When Ni4AuIn in No. 12 (P = 7.5 GPa) is calculated with vdW-DF-C09, the electronic DOS in a window of about ±0.2 eV centered on the Fermi energy is 1.170 states/eV per atom.
We ran r2SCAN meta-GGA on MgZr2N in C2/m and found that its volume per atom is 18.0 Å3/atom.
When Nb2SeS in No. 8 is calculated with SevenNet-l3i5 (machine-learned potential), the compression modulus is 138 GPa.
When MoReS3Se in No. 156 (P = 2 GPa) is calculated with r2SCAN meta-GGA, the spin polarization near the Fermi level is 54.68 % and the maximum spin magnetic moment on a single atom is 0.742 μB.